[HSE] KTlBiF6 [P21/c]: theoretical least direct gap = 2.63 eV, theoretical band gap with spin-orbit coupling = 2.65 eV
[HSE] Zn₃Fe₂GeS₈ [Pc, No. 7]: theoretical least direct gap = 2.41 eV, density = 3.53 g/cm³, energy above competing phases = 57 meV/atom
[r²SCAN+rVV10] GaSnSbSe₅ [P2₁/m, No. 11]: theoretical least direct gap = 0.46 eV
[r²SCAN] SiB₁₀P₁₀ [I4₁md, No. 109]: theoretical least direct gap = 0.91 eV
[HSE] BiNiO₂F [Imma, No. 74]: theoretical least direct gap = 2.87 eV
[HSE] YThAu₂InSn [P4̄m2, No. 115]: theoretical least direct gap = 0.37 eV
[HSE06+D3] Cd₄GeTe₂Se₄ [Cc, No. 9]: theoretical least direct gap = 1.89 eV, theoretical band gap with spin-orbit coupling = 1.69 eV, density = 6.02 g/cm³, energy above competing phases = -12 meV/atom
[r²SCAN+rVV10] Ga₂AlSbTe₆ [P1, No. 1]: theoretical least direct gap = 1.17 eV
[HSE] K₃TlSc₂S₆ [C2/m, No. 12]: theoretical least direct gap = 2.31 eV, density = 3.50 g/cm³
[HSE] Fr₅BiH₂ [Ibam, No. 72]: theoretical least direct gap = 0.84 eV
[HSE06+D3] Bi₂SiS₅ [P1̄, No. 2]: theoretical least direct gap = 2.40 eV, density = 5.55 g/cm³
[HSE] AsTeSe2 [P1]: theoretical least direct gap = 1.52 eV